Calculations on 15R-silicon carbide (shear strain of +2.25% between the [11-20] and [1-100] directions) with DFT-r2SCAN yield a reciprocal of the direction-averaged inverse hole effective mass of 0.661 m_e, an E$_{strained}$ − E$_{unstrained}$ of 3.410 meV/atom and a shearing stress (τ) of 4.703 GPa. In experiments on unstrained SiC (6H, P63mc), the hole mass is 1 m_e.
Calculations on BaPd$_2$S$_4$ (space group P2$_1$/m) (biaxial ε$_∥$ = +0.8%, (001) plane) with DFT-PBEsol yield a reciprocal of the direction-averaged inverse hole effective mass of 1.150 m_e, an E$_{strained}$ − E$_{unstrained}$ of 0.554 meV/atom and a direction-averaged in-plane stress σ$_{ip}$ (positive for tension) of 0.561 GPa.
With rev-vdW-DF2, we obtain for vanadium pentoxide (space group P-1) (remark: doubtful) a reciprocal of the direction-averaged inverse hole effective mass of 2.895 m_e.
With r2SCAN+D3(BJ), we obtain for PNO$_2$F$_6$ (space group C2/m) (biaxial ε$_∥$ = -2%, (001) plane) (remark: doubtful) a reciprocal of the direction-averaged inverse hole effective mass of 8.700 m_e.
Calculations on CS2 (space group P42/mnm) with rMS-RPBEl (remark: doubtful) yield a reciprocal of the direction-averaged inverse hole effective mass of 1.024 m_e.
With DFT-PBEsol, we obtain for a 2D sheet of lead iodide (ε$_{biax}$ = -1% in plane) a reciprocal of the direction-averaged inverse hole effective mass of 1.073 m_e, an E$_{strained}$ − E$_{unstrained}$ of 0.740 meV/atom and an average in-plane stress (tensile positive) of -0.196 N/m.
Calculations on InGa$_7$Se$_7$S (space group P3m1) (biaxial ε$_∥$ = +1%, (0001) plane) with PBEsol+D3(BJ) yield a reciprocal of the direction-averaged inverse hole effective mass of 0.234 m_e.
With DFT-HSE06, we obtain for K2Li4UO6 (space group P-3m1) (remark: doubtful) a reciprocal of the direction-averaged inverse hole effective mass of 2.352 m_e.
With DFT-PBEsol, we obtain for YScSe$_2$O$_6$F$_2$ (space group Pm) (biaxially strained by +1.6% in the (010) plane, cell otherwise fixed) a reciprocal of the direction-averaged inverse hole effective mass of 2.017 m_e, an E$_{strained}$ − E$_{unstrained}$ of 3.761 meV/atom and a direction-averaged in-plane stress σ$_{ip}$ (positive for tension) of 2.565 GPa.
Calculations on AgLiWO$_4$ (space group C2) (C2-type ordering) with DFT-PBEsol (remark: doubtful: the gap is so narrow that the bands may be inverted) yield a reciprocal of the direction-averaged inverse hole effective mass of 2.688 m_e.
With DFT-r2SCAN, we obtain for calcium thioaluminate (space group I422) (ε_[100] = -0.8%, uniaxial) a reciprocal of the direction-averaged inverse hole effective mass of 1.144 m_e, an E$_{strained}$ − E$_{unstrained}$ of 0.206 meV/atom and a stress along the uniaxial loading direction (positive for tension) of -0.325 GPa.
Calculations on BaReF$_6$ (space group R-3m) with DFT-HSE06 (remark: doubtful) yield a reciprocal of the direction-averaged inverse hole effective mass of 8.173 m_e and a maximum local spin moment of 1.798 Bohr magnetons.
With DFT-r2SCAN, we obtain for Cd$_5$BeS$_3$Te$_3$ (space group Cm) (biaxially strained by -3.6% in the (001) plane, cell otherwise fixed) a reciprocal of the direction-averaged inverse hole effective mass of 0.363 m_e, an E$_{strained}$ − E$_{unstrained}$ of 29.60 meV/atom and a direction-averaged in-plane stress σ$_{ip}$ (positive for tension) of -4.881 GPa.
Calculations on Li$_2$AgF$_3$ (space group P-3m1) (at a pressure of 3 GPa) with EV93 (remark: doubtful) yield a reciprocal of the direction-averaged inverse hole effective mass of 3.072 m_e.
With DFT-PBEsol, we obtain for Mg2PbSnS4 (space group P2/m) a reciprocal of the direction-averaged inverse hole effective mass of 0.318 m_e.
Calculations on KNCO (space group R3m) with DFT-PBEsol (remark: doubtful) yield a reciprocal of the direction-averaged inverse hole effective mass of 2.592 m_e.